Calculated properties

PBE gives ordered NiGe0.25Si0.75 [R3] a unit cell dimension a of 6.436 Å, a c of 8.015 Å, a crystal density of 6.787 g/cm³, an average nearest-neighbor distance of 2.385 Å, a shortest Ge nearest-neighbour distance of 2.451 Å and a maximum first-shell bond length around germanium of 2.500 Å.

GFN1-xTB (tight binding) predicts that BiTe [R-3m] (+1.5% biaxial strain in the (0001) plane) (remark: doubtful: it relaxed to a cell whose proportions differ from the given one's by over 8%) has a ΔE vs. the undeformed cell of 2.574 meV per atom and an average in-plane normal stress (+ tensile, − compressive) of 0.725 GPa.